Simulation summary

We ran r2SCAN meta-GGA on tetragonal LiZn₂GaS₄ [I4̄2m] and found that its static dielectric constant κ is 8.0.
When tetragonal YScIn₂N₄ [I4̄m2] is calculated with GGA-PBEsol (remark: doubtful), the static dielectric constant κ is 59.7.
We ran r2SCAN+D3(BJ)-ATM on rhombohedral CsB₂NbO₆ [R3̄m] and found that its static dielectric constant κ is 10.7.
When tetragonal Li₂LaGaO₄ [I4̄2m] is calculated with r2SCAN meta-GGA, the static dielectric constant κ is 14.1.
We ran GGA-PBEsol on rhombohedral AgTaCl₆ [R3̄] and found that its static dielectric constant κ is 12.3.
When α-V2O5 [Pmmn] (+3% biaxial strain in the (100) plane, other dimensions held) is calculated with r2SCAN+D3(BJ), the static dielectric constant κ is 18.4. Measurements on unstrained V2O5 (Pmmn) find a static permittivity of 13.84.
We ran r2SCAN meta-GGA on Rb4AuCl3 [Cmmm] (on the lattice of Rb4AuBr3) and found that its static dielectric constant κ is 6.7.
We ran r2SCAN meta-GGA on monoclinic CsBeAs [C2/m] and found that its static dielectric constant κ is 9.5.
We ran r2SCAN meta-GGA on rhombohedral Sc₄Ga₃N₇ [R3m] and found that its static dielectric constant κ is 81.2.
When monoclinic ordered Na₀.₅Li₁.₅SrTe₂ [Cm] is calculated with r2SCAN meta-GGA, the static dielectric constant κ is 9.4.
We ran GGA-PBEsol on KAg2RhF6 [R-3] and found that its static dielectric constant κ is 6.9.
When tetragonal ordered MgSe₀.₄Te₀.₆ [I4̄m2] (-0.8% uniaxial strain along [001]) is calculated with GGA-PBEsol, the static dielectric constant κ is 7.8.